DFT results

1. a-HfO2 (6.7 OH/nm²), reaction O-H* + Ge2H6 → O-GeH3* + GeH4, 1.19 nm² cell, gas at 10 Pa: transition-state theory on HSE06-D3(BJ)//r2SCAN+rVV10 (remark: not checked against measurements; one patch of a glass that a learned potential made) kB T² d ln k_des/dT for the gaseous product at 250 °C 0.45 eV, log10 of the rate coefficient for desorption of the gaseous product in s⁻¹ at 250 °C 9.7
2. pristine Cu(111), reaction [C2H2N3]* + Ru(tmm)(CO)3 → [C2H2N3]Ru(tmm)(CO)2* + CO (Ru(tmm)(CO)3 = tricarbonyl(trimethylenemethane)ruthenium) at a full inhibitor layer of 1,2,4-triazole (bound by triazole → C2H2N3* + ½ H2; 5.4 per nm²), 1.48 nm² cell, gas at 10 Pa: transition-state theory on r2SCAN+rVV10 (remark: not checked against measurements; with estimated vibrations) kB T² d ln k_des/dT for the gaseous product at 250 °C 0.31 eV, log10 of the prefactor of desorption of the gaseous product in s⁻¹ at 250 °C 14.5, log10 of the rate coefficient for desorption of the gaseous product in s⁻¹ at 250 °C 11.5
3. amorphous Si3N4 with surface densities of 4.3 NH2 and 4.3 NH per nm², reaction N-H* + Cu(hfac)2 → N-Cu(hfac)* + Hhfac (Cu(hfac)2 = bis(hexafluoroacetylacetonato)copper), 2.33 nm² cell, gas at 10 Pa: transition-state theory on rev-vdW-DF2//r2SCAN+rVV10 (remark: not checked against measurements; a lower, reacted state exists; its edge-sharing tetrahedra may be unusually reactive; one patch of a glass that a learned potential made; the slab has a lower form; with estimated vibrations) kB T² d ln k_des/dT for the gaseous product at 250 °C 0.56 eV, log10 of the rate coefficient for desorption of the gaseous product in s⁻¹ at 250 °C 12.5
4. wurtzite CoO(0001) with 5.7 bridging OH per nm² (a model of native cobalt oxide), reaction Ru(tmm)(CO)3 → C7H5O3Ru* + H* (by C-H scission, and then H2O leaves to the gas; Ru(tmm)(CO)3 = tricarbonyl(trimethylenemethane)ruthenium) at a full inhibitor layer of aniline (bound by aniline + OH* → C6H6N* + H2O; 3.6 per nm²), less one molecule per cell,, 1.40 nm² cell, gas at 10 Pa: transition-state theory on optB88-vdW//r2SCAN+rVV10 (remark: not checked against measurements; other bonds change too; this method nearly closes the oxide's gap; with estimated vibrations) kB T² d ln k_des/dT for the gaseous product at 250 °C 0.51 eV, log10 of the rate coefficient for desorption of the gaseous product in s⁻¹ at 250 °C 11.9
5. Si(100)-2×1:H, with a single H on every dimer atom, reaction Si-H* + Hf(OiPr)4 → Si-OiPr* + HfH(OiPr)3 (Hf(OiPr)4 = tetraisopropoxohafnium), 2.36 nm² cell, gas at 10 Pa: transition-state theory on optB88-vdW//r2SCAN+rVV10 (remark: not checked against measurements) kB T² d ln k_des/dT for the gaseous product at 250 °C 1.15 eV, log10 of the rate coefficient for desorption of the gaseous product in s⁻¹ at 250 °C 8.6
6. hydroxylated monoclinic ZrO2(-111), with 4.5 bridging OH per nm², reaction [C2H5O]* + MoCl5 → Cl* + [C2H5O]MoCl4 at a full inhibitor layer of ethanol (bound by EtOH + OH* → C2H5O* + H2O; 4.5 per nm²), less one molecule per cell,, 1.33 nm² cell, gas at 10 Pa: transition-state theory on optB88-vdW//r2SCAN+rVV10 (remark: not checked against measurements; in the adsorbed product the ligand only bridges to the surface; with estimated vibrations) kB T² d ln k_des/dT for the gaseous product at 400 °C 1.25 eV, log10 of the rate coefficient for desorption of the gaseous product in s⁻¹ at 400 °C 9.9
7. amorphous RuO2 film on Ru(0001) bearing 3.8 OH/nm² (model of the native oxide on Ru), reaction [C4H9O3P]H* + Ru(EtCp)2 → [C4H9O3P]Ru(EtCp)* + EtCpH (Ru(EtCp)2 = bis(ethylcyclopentadienyl)ruthenium) at a full inhibitor layer of butylphosphonic acid (bound by BuPO3H2 + OH* → PC4H10O3* + H2O; 3.8 per nm²), less one molecule per cell,, 1.57 nm² cell, gas at 10 Pa: transition-state theory on rev-vdW-DF2//r2SCAN+rVV10 (remark: not checked against measurements; its electronic state is in doubt; one patch of a glass that a learned potential made; the reference layer relaxed to a lower form; with estimated vibrations) kB T² d ln k_des/dT for the gaseous product at 250 °C 1.06 eV, log10 of the rate coefficient for desorption of the gaseous product in s⁻¹ at 250 °C 7.8
8. amorphous MoO3 with 4.1 OH per nm² (a model of molybdenum's native oxide), reaction Ru(EtCp)2 → C14H17Ru* + H* (by C-H scission, and then H2O leaves to the gas; Ru(EtCp)2 = bis(ethylcyclopentadienyl)ruthenium) at a full inhibitor layer of (dimethylamino)trimethylsilane (bound by SiMe3(NMe2) + H* → SiC3H9* + C2H7N; 2.7 per nm²), 1.46 nm² cell, gas at 10 Pa: transition-state theory on rev-vdW-DF2//r2SCAN+rVV10 (remark: not checked against measurements; one patch of a glass that a learned potential made; with estimated vibrations) kB T² d ln k_des/dT for the gaseous product at 250 °C 0.71 eV, log10 of the rate coefficient for desorption of the gaseous product in s⁻¹ at 250 °C 5.8